DFT results

Task: estimate the CAM-B3LYP+SOC result for SrCaCr2O8 in No. 119.
Answer: calculated smallest direct gap 7.062 eV, shear modulus (Hill average) 26.80 GPa, Young's modulus (Hill average) 71.26 GPa, elastic constant C11 128.3 GPa, elastic constant C12 17.33 GPa and elastic constant C13 42.31 GPa

Task: estimate the TM result for MgHg2Te3 in No. 9.
Answer: calculated smallest direct gap 0.562 eV